Simulation summary

niobium disulfide (NbS2) [R-3m, #166], under 1 GPa pressure; r2SCAN+D3(BJ); density of states within about 0.2 eV of the Fermi level: 0.602 states/eV per atom; mean Fermi velocity: 4.476 10⁵ m/s
Zr2AgAuZn2 intermetallic [P-6m2, #187], under 5 GPa pressure; HISS; density of states within about 0.2 eV of the Fermi level: 0.498 states/eV per atom
La2Rh3Au intermetallic [R-3m, #166]; revTPSS; density of states within about 0.2 eV of the Fermi level: 0.653 states/eV per atom
Pb2FeNbO6 (lead iron niobium oxide) [P4/mmm, #123]; mBEEF; density of states within about 0.2 eV of the Fermi level: 0.111 states/eV per atom; spin polarisation near the Fermi level: -64.36 %; largest spin moment on one atom: 4.111 μB [experiment: PbFe0.5Nb0.5O3 (alloy, rhombohedral perovskite, R3): ordered moment 0.8 μB (polycrystal, for Fe, 77 K, neutron diffraction)]
NbW3MoC5 (niobium tungsten molybdenum carbide) [P3m1, #156]; WC; density of states within about 0.2 eV of the Fermi level: 0.278 states/eV per atom
BaAuSi3 [I4mm]; optB88-vdW; density of states within about 0.2 eV of the Fermi level: 0.263 states/eV per atom
ZrInGa2 intermetallic [I-4m2, #119]; rev-vdW-DF2; density of states within about 0.2 eV of the Fermi level: 0.287 states/eV per atom; mean Fermi velocity: 7.446 10⁵ m/s
ScTiPtGa [P4mm]; LAK; density of states within about 0.2 eV of the Fermi level: 0.751 states/eV per atom; mean Fermi velocity: 2.685 10⁵ m/s
SnGe4C [P3m1, #156]; LDA (VWN); density of states within about 0.2 eV of the Fermi level: 0.177 states/eV per atom
Y3SbTe2 [Immm, #71]; r2SCAN+D3(BJ); density of states within about 0.2 eV of the Fermi level: 0.459 states/eV per atom
Nb3B4 (niobium boride) [Immm, #71], +3% shear, axes [010] and [001]; HISS; density of states within about 0.2 eV of the Fermi level: 0.237 states/eV per atom; energy relative to the unstrained cell: 7.685 meV/atom; shear stress: 8.073 GPa
Nb3Ir5 intermetallic [Amm2, #38]; r2SCAN meta-GGA; density of states within about 0.2 eV of the Fermi level: 0.610 states/eV per atom
D1a MoNi4; r2SCAN+rVV10; density of states within about 0.2 eV of the Fermi level: 0.975 states/eV per atom
Sr2CaInN (strontium calcium indium nitride) [P4/mmm, #123]; DFT (PBEsol); density of states within about 0.2 eV of the Fermi level: 0.945 states/eV per atom; shear modulus (Hill average): 29.10 GPa; Young's modulus (Hill average): 71.55 GPa; elastic constant C11: 74.81 GPa; elastic constant C12: 26.93 GPa; elastic constant C13: 27.19 GPa
V3Pd2 intermetallic [I4/mmm, #139], fixed V3Au2 cell; rev-vdW-DF2; density of states within about 0.2 eV of the Fermi level: 0.966 states/eV per atom
Zn2CuAs (zinc copper arsenide) [Fm-3m, #225]; vdW-DF; density of states within about 0.2 eV of the Fermi level: 0.218 states/eV per atom; mean Fermi velocity: 8.394 10⁵ m/s